With r2SCAN+U, we obtain for Cu3Mg4Fe3Sb2O15 (space group P-62m, no. 189) an elastic shear modulus of 54 GPa and a Young's modulus of 146 GPa.